DFT results

Q: What does LAK give for WC-type NbN (applied [11-20]–[1-100] shear of +3%)?
A: The density of states within about 0.2 eV of the Fermi level is 0.056 states/eV per atom, the energy relative to the unstrained cell is 5.972 meV/atom and the shear stress is 5.755 GPa.

Q: What does HSE06 hybrid DFT give for tetragonal Mn1 Pt3 Si4 Y2 (P-4m2)?
A: The lowest optical phonon at the zone centre (negative if imaginary) is 74.83 cm⁻¹.

Task: estimate the r2SCAN meta-GGA result for rhombohedral Ni1 O6 Pt1 Sr2 (R-3) (remark: doubtful: the gap is so narrow that the bands may be crossed or inverted).
Answer: calculated band gap 0.08 eV

Q: What does DFT (PBEsol) give for orthorhombic Pt3 Se1 (Cmcm)?
A: The density is 17.08 g/cm³, the mean distance to the nearest neighbour is 2.522 Å, the lattice constant a is 8.792 Å, the lattice constant b is 5.311 Å, the lattice constant c is 5.533 Å and the mean distance from the Pt site to its 2 nearest neighbours is 2.582 Å.